DFT results

crystal & space group & functional & result \\
\hline
B$_2$LiRu$_2$ & P4/mbm, #127 & r²SCAN & resistivity times mean free path along worst axis 14.7 ×10⁻¹⁶ Ω m² \\
Cu$_4$Mg$_3$P$_4$ & Immm, #71 & r²SCAN & resistivity times mean free path along worst axis 47.6 ×10⁻¹⁶ Ω m² \\
SrNiSn3 & Cmmm & r²SCAN & resistivity times mean free path along worst axis 43.6 ×10⁻¹⁶ Ω m² \\
LiTe$_3$Y$_2$ & Immm, #71 & r²SCAN+rVV10 & resistivity times mean free path along worst axis 35.9 ×10⁻¹⁶ Ω m² \\
SnSbSe4 & P2/m & r²SCAN+rVV10 & resistivity times mean free path along worst axis 78.0 ×10⁻¹⁶ Ω m² \\
Br$_3$F$_2$Tl$_4$ & C2/m, #12 & r²SCAN+rVV10 & resistivity times mean free path along worst axis 282 ×10⁻¹⁶ Ω m² \\
Ca$_3$Si & Pnma, #62 & r²SCAN & resistivity times mean free path along worst axis 435 ×10⁻¹⁶ Ω m² \\
SbSe$_6$Zr$_2$ & C2/m, #12 & r²SCAN+rVV10 & resistivity times mean free path along worst axis 221 ×10⁻¹⁶ Ω m² \\
MgTaNi2 & P4/mmm & r²SCAN & resistivity times mean free path along worst axis 15.1 ×10⁻¹⁶ Ω m² \\
AgZnIn & P3m1 & r²SCAN & resistivity times mean free path along worst axis 10.6 ×10⁻¹⁶ Ω m² \\
Ti2CrRu & P4/mmm & r²SCAN & resistivity times mean free path along worst axis 12.8 ×10⁻¹⁶ Ω m²; spin polarisation of current -10 % \\
IrMnRh$_2$ & P4/mmm, #123 & r²SCAN & resistivity times mean free path along worst axis 9.19 ×10⁻¹⁶ Ω m² \\
Rh$_6$Si$_4$Zr & P$\bar{6}$m2, #187 & r²SCAN & resistivity times mean free path along worst axis 22.1 ×10⁻¹⁶ Ω m² \\
Al$_3$Au$_8$Ca$_3$ & C2/m, #12 & r²SCAN & resistivity times mean free path along worst axis 25.3 ×10⁻¹⁶ Ω m² \\
ThCr2Si2-type Co$_2$PrSi$_2$ & I4/mmm, #139 & r²SCAN & resistivity times mean free path along worst axis 17.8 ×10⁻¹⁶ Ω m² \\
Ag3Zn7Ga & P3m1 & r²SCAN & resistivity times mean free path along worst axis 12.9 ×10⁻¹⁶ Ω m² \\
Ba3CmSe7 & Imm2 & r²SCAN+rVV10 & resistivity times mean free path along worst axis 108 ×10⁻¹⁶ Ω m²; spin polarisation of current 100 % \\
Sr2Rh2As2N & C2/m & r²SCAN & resistivity times mean free path along worst axis 33.3 ×10⁻¹⁶ Ω m² \\
U2Mo & Fmmm & r²SCAN & resistivity times mean free path along worst axis 16.5 ×10⁻¹⁶ Ω m² \\
Ir$_3$Rh & Cmmm, #65 & r²SCAN & resistivity times mean free path along worst axis 4.07 ×10⁻¹⁶ Ω m² \\
Ge$_2$NiRhSr & P4/nmm, #129 & r²SCAN & resistivity times mean free path along worst axis 28.2 ×10⁻¹⁶ Ω m² \\
Ag$_4$CuSc$_5$ & P4/mmm, #123 & r²SCAN & resistivity times mean free path along worst axis 12.9 ×10⁻¹⁶ Ω m² \\
WNiB & Pnma & r²SCAN & resistivity times mean free path along worst axis 16.0 ×10⁻¹⁶ Ω m² \\
Y3Ga4Si2 & C2/m & r²SCAN & resistivity times mean free path along worst axis 30.0 ×10⁻¹⁶ Ω m² \\
Mg$_2$Pt$_9$Zn & P4/mmm, #123 & r²SCAN & resistivity times mean free path along worst axis 8.74 ×10⁻¹⁶ Ω m² \\
AuGaSn2 & R3m & r²SCAN & resistivity times mean free path along worst axis 10.9 ×10⁻¹⁶ Ω m² \\
NiTi & Pnma, #62 & r²SCAN & resistivity times mean free path along worst axis 39.0 ×10⁻¹⁶ Ω m² \\
Ge$_4$Pd$_3$Rh & Pm, #6 & r²SCAN & resistivity times mean free path along worst axis 33.7 ×10⁻¹⁶ Ω m² \\
Ga$_6$LaRh & P4/mmm, #123 & r²SCAN & resistivity times mean free path along worst axis 24.0 ×10⁻¹⁶ Ω m² \\
Al$_8$LaSr$_3$ & P3m1, #156 & r²SCAN & resistivity times mean free path along worst axis 20.3 ×10⁻¹⁶ Ω m² \\
CTaTi & C2/m, #12 & r²SCAN & resistivity times mean free path along worst axis 20.0 ×10⁻¹⁶ Ω m² \\
Al$_4$Co$_5$W & P4/mmm, #123 & r²SCAN & resistivity times mean free path along worst axis 37.4 ×10⁻¹⁶ Ω m² \\